Task: estimate the r2SCAN+D3(BJ) result for a neutral vacancy on the As sublattice in orthorhombic HfRhAs [Pnma, orthorhombic] (24-atom supercell, elemental reference states).
Answer: formation energy 3.42 eV

Q: What does DFT (r2SCAN) give for the (11-20) hexagonal Fe₇Co surface [P-6m2, hexagonal] (6.1 Å slab) (remark: doubtful: this method may have relaxed the cell to another structure than the given one)?
A: The workfunction is 3.75 eV.

Task: estimate the DFT-PBEsol result for S substituting for Br (next to 1 Ca and 2 Pb) in a sheet of Ca2PbBr6 (1 in 18).
Answer: calculated widest gap in the density of states around E_F 3.166 eV and calculated energy of the lowest unoccupied state relative to the highest occupied state 0.000 eV

Task: estimate the DFT-PBEsol result for substitutional Ca on the Sr site in tetragonal Sr₂CoMoO₆ (substituted fraction x = 1/6) (remark: not the ground state).
Answer: substitution energy E_sub 0.28 eV

Task: estimate the hybrid DFT (HSE06) result for a neutral vacancy on the S sublattice (next to 6 Sc) in trigonal Sc₃HfC₂S₂ [P3m1, trigonal] (32-atom simulation cell).
Answer: density of electronic states g(E) within roughly 0.4 eV on either side of the Fermi level 0.255 states/eV per atom

Q: What does DFT-PBEsol give for Ba3Au2In7 [C2/m]?
A: The density of electronic states g(E) within roughly 0.4 eV on either side of the Fermi level is 0.476 states/eV per atom.

Q: What does DFT-PBEsol give for monoclinic BaAgVTe₃ [P2₁/m, monoclinic]?
A: The formation enthalpy is -0.70 eV/atom.

Task: estimate the r2SCAN+D3(BJ) result for a sheet of Sb2S3 [P-1] (1 layer).
Answer: ionization potential (IP) 5.74 eV